Calculated properties

Formula & Symmetry & Theory & Remark & Result \\
\hline
zinc diarsenide (ZnAs2) & P-3m1 & optPBE-vdW & - & maximum zone-centre phonon frequency ω_max of the modelled cell 183.6 1/cm \\
ordered RbCd0.5Zn0.5F3 & Fm-3m & PET-MAD-S 1.6 (machine-learned potential) & - & formation energy from the elements -2.8 eV atom⁻¹ \\
FrKF2 & R-3m & r²SCAN+D3(BJ) & - & formation energy from the elements -2.9 eV atom⁻¹ \\
Rb2AlF6 & P-3m1 & SevenNet-l3i5 (machine-learned potential) & - & isotropic shear modulus μ (Hill approximation) 10.27 GPa; polycrystalline Young's modulus (Hill) 26.95 GPa; C11 43.62 GPa; C12 17.58 GPa; C13 14.58 GPa; C33 36.07 GPa \\
Cu2Co2PtNi & P4/mmm & DFT-HSE06 & doubtful & cell volume per atom 13 A^3/atom \\
Ti2WAl & P4/mmm & DFT (LDA) & - & cell volume per atom 15 A^3/atom \\
AuIrO2 & P63/mmc & N12 & doubtful & total (electronic + ionic) dielectric constant 13 \\
YAuInAl4 & P4/mmm & SevenNet-l3i5 (machine-learned potential) & - & bulk modulus K 79 GPa \\